Simulation summary

- PtNi2Ge4(0001) (space group R-3m), 16.9 Å thick film: LDA (remark: doubtful: it includes the strain energy of another functional's geometry) surface formation energy 1.4 J m⁻²
- CdZn2S2Se(11-20) (space group R3m), 5.9 Å thick film: HSE theoretical energy gap 3.1 eV